Ti2Fe (I4/mmm), (110) surface, 6.3 Å film | rMS-RPBEl | vacuum work function: 3.94 eV
TaVB4(11-20) slab (P6/mmm, no. 191), 4.6 Å film | HSE12s (remark: doubtful: it includes the strain energy of another functional's geometry) | surface energy σ: 3.22 J/m²
chalcopyrite AgGaSe2, substitutional Mo impurity at the Ga site, 1 in 10 | DFT-HSE06 (remark: doubtful) | calculated largest eigenvalue gap in the neighborhood of the Fermi level: 0.609 eV [lab value: undoped AgGaSe2 (I-42d): band gap = 1.8 eV]
Ca2Pt3Cu (R-3m, no. 166), substitutional Li impurity at the Cu site, 1 in 4 | DFT-PBEsol | substitutional energy: -0.19 eV
Sr2La4Sn3O2 (I4/mmm), (101) surface, 9.7 Å film | HISS+SOC (remark: doubtful: it includes the strain energy of another functional's geometry) | surface energy σ: 0.75 J/m²
rock-salt ScS (Fm-3m), La substituting for Sc, 1 in 16 | DFT-PBEsol | density of states N(E) averaged over approximately EF ± 0.4 eV: 0.542 states/eV per atom
MgVPd14 (P4/mmm), Ag substituting for Pd (site 1 of 5), 1 in 28 | MS0 (remark: doubtful: it includes the strain energy of another functional's geometry) | substitutional energy: 0.16 eV
CoPtNi2 (I4/mmm, no. 139), substitutional Cu impurity at the Co site, 1 in 8 | DFT-r2SCAN | cell length a: 3.633 Å | unit cell dimension c: 7.259 Å | mean distance between the dopant and its 12 nearest neighbours: 2.585 Å | volumetric strain based on volume per atom: 0.207 %